| formula | symmetry | case | functional | remark | activation energy of diffusion at a fixed vacancy concentration [eV] |
|---|---|---|---|---|---|
| Ni2Al3 | P-3m1, no. 164 | vacancy-mediated iron diffusion, substitutional on the Al site, paired with V_Al | DFT (r2SCAN) | this method missed its lab check | 0.98 |
| IrAl | Pm-3m, no. 221 | vacancy-mediated copper diffusion, substitutional on the Al site, paired with V_Al | optB86b-vdW on r²SCAN geometries | the same calculation in r2SCAN missed its lab check; may not be converged with the cell's size; an upper bound | 2.47 |
| Ru2Al3 | I4/mmm, no. 139 | vacancy-mediated platinum diffusion, substitutional on the Ru site, paired with V_Ru | DFT (r2SCAN) | this method missed its lab check; an upper bound | 3.23 |
| NbN | P-6m2, no. 187 | vacancy-mediated gold diffusion, substitutional on the Nb site, paired with V_Nb | optB86b-vdW on r²SCAN geometries | the same calculation in r2SCAN missed its lab check | 2.17 |